HSE predicts that TiTa4NbC6 (space group #156) (remark: doubtful: it includes the strain energy of another functional's geometry) has a ΔEf of -0.8 eV/atom.
SCAN predicts that Ba2SrTe3 (space group #164) (remark: doubtful: it includes the strain energy of another functional's geometry) has a ΔEf of -2.0 eV/atom.
GGA-PBEsol gives Sr2CaPt3Si6 (space group #12) a ΔEf of -0.8 eV/atom.
GGA-PBEsol predicts that SrMg2As2O8 (space group #148) has a ΔEf of -2.2 eV/atom.
GAM predicts that PbZn2Te3 (space group Imm2) has a ΔEf of -0.3 eV/atom.
GGA-PBEsol gives Rb2SnH6 (space group #164) a ΔEf of 0.0 eV/atom.
r²SCAN predicts that ordered Cd0.125Zn0.875S (space group #156) has a ΔEf of -1.0 eV/atom.
optB86b-vdW predicts that PdZn7 (space group #225) has a ΔEf of -0.1 eV/atom.
LDA predicts that TaMo3S4Se4 (space group #156) (remark: doubtful: it includes the strain energy of another functional's geometry) has a ΔEf of -0.9 eV/atom.
HSE gives CaBeZnTe3 (space group #156) a ΔEf of -0.8 eV/atom.
SCAN+rVV10 gives NbNiPd (space group #107) a ΔEf of -0.3 eV/atom.
r²SCAN predicts that ordered Mg0.5Hg0.25Zn0.25S (space group #156) has a ΔEf of -1.1 eV/atom.
GGA-PBEsol predicts that Cs2NaAlBr6 (space group #225) has a ΔEf of -1.6 eV/atom.
r2SCAN+SOC gives ordered Ga0.2Al0.8As0.2Sb0.8 (space group #160) (remark: doubtful: it includes the strain energy of another functional's geometry) a ΔEf of -0.3 eV/atom.
r²SCAN gives VAu3 (space group #139) (remark: not the ground state) a ΔEf of -0.1 eV/atom.
GGA-PBEsol gives Cu2CdGeSe3Te (space group #8) a ΔEf of -0.3 eV/atom.